Computed values

DFT (r2SCAN) run on RbBaHgAs (space group #216) finished: formation energy from the elements = -0.73 eV atom⁻¹
hybrid DFT (HSE06) run on Hf8Fe3Ni (space group #89) finished: formation energy from the elements = 0.13 eV atom⁻¹
r2SCAN-L run on ZrSnBr8 (space group #3) (remark: doubtful) finished: CBM effective mass = 3.60 m_e
DFT (r2SCAN) run on LiAgPb2I6 (space group #146), external pressure of 2 GPa finished: lowest q = 0 optical phonon frequency ν_opt (minus sign if imaginary) = 34.16 cm⁻¹, average high-frequency dielectric constant = 5.872, long-wavelength index of refraction (isotropic average) = 2.423
SCAN+rVV10 run on RbMgP (space group P4/nmm), on the lattice of KMgP finished: calculated energy gap = 2.00 eV
DFT (r2SCAN) run on ilmenite-type NaNbO3 (remark: without LO-TO splitting) finished: top zone-centre optical mode = 794 cm⁻¹
EAM (force field) run on AlZr2Ti (space group P4/mmm) finished: stiffness matrix element C44 = 39.10 GPa, VRH Poisson's ratio = 0.382, polycrystalline longitudinal elastic wave velocity vl = 4.764 km s⁻¹, transverse sound velocity vt of the polycrystalline aggregate = 2.081 km s⁻¹, Debye temperature from elastic wave velocities = 254.8 K
DFT (PBEsol) run on ZnHfN2 (space group #141) finished: formation energy from the elements = -1.06 eV atom⁻¹